compound  space group  system  method  remark  result
GaTaHfC  P3̄m1  (112̄0) plane strained biaxially by +1%  GGA-PBEsol  -  lowest optical phonon at the zone centre (negative if imaginary) 56.03 cm⁻¹
V₂HgO₆  Amm2  -  r2SCAN+D3(BJ)-ATM  -  computed smallest direct gap 1.585 eV
Ca2CdAsSb  Cmc21  on the lattice of Ca2MgAsSb  GGA-PBEsol  doubtful  mean electronic relative permittivity 12.10; long-wavelength refractive index (mean over directions) 3.478
Al₂GaAs₃  P3m1  (112̄0) plane strained biaxially by +1.6%  r2SCAN meta-GGA  -  computed band gap 1.31 eV
Cs2SeI4  I4/mmm  -  GGA-PBEsol  -  lowest optical phonon at the zone centre (negative if imaginary) 14.36 cm⁻¹; mean electronic relative permittivity 4.054; long-wavelength refractive index (mean over directions) 2.014
GaAlZr₈  P4/m  -  PET-OMat-S (machine-learned potential)  without LO-TO splitting  top optical phonon 256 cm⁻¹
ZnCa  Cmcm  -  HSE06 hybrid DFT  -  computed band gap 0.00 eV
MnCd₂S₃  P6₃mc  (112̄0) plane strained biaxially by +1%  GGA-PBEsol  not the ground state; without LO-TO splitting  top optical phonon 319 cm⁻¹
BeZn3Se3Te  R3m  -  PET-MAD-S 1.6 (machine-learned potential)  -  energy of formation -0.75 eV per atom
HfWO4  I41md  -  SOGGA  -  density of states within about 0.4 eV of the Fermi level 0.379 states/eV per atom
InCuTi  P6₃/mmc  -  r2SCAN+SOC  -  energy of formation -0.15 eV per atom
ZnCuLi₃Hf  R3m  -  GGA-PBEsol  -  lowest optical phonon at the zone centre (negative if imaginary) 93.12 cm⁻¹
YLiSeTe  R3m  -  GGA-PBEsol  -  lowest optical phonon at the zone centre (negative if imaginary) 103.3 cm⁻¹; mean lattice thermal conductivity at 300 K 1.406 W/(m K); lattice thermal conductivity across the c axis at 300 K 1.680 W/(m K); lattice thermal conductivity along the c axis at 300 K 0.857 W/(m K); mean lattice thermal conductivity at 300 K with a single isotope of each element 1.417 W/(m K)
CdGePBi  I2₁2₁2₁  -  r2SCAN meta-GGA  -  volume 27.9 Å³ per atom
Ir₉FeCr₂  P3̄m1  -  GGA-PBEsol  -  Poisson's ratio (Hill average) 0.225; longitudinal speed of sound in a polycrystal 5.730 km/s; transverse speed of sound in a polycrystal 3.413 km/s; elastic Debye temperature 473.2 K
BiTl₂YSe₃S  Pm  -  r2SCAN meta-GGA  -  hole mass (harmonic mean over directions) 0.416 m_e; highest zone-centre vibration of the computed cell 221.6 cm⁻¹; energy of mixing from YTl2BiS4 and YTl2BiSe4 in the P2/m structure -1.041 meV/atom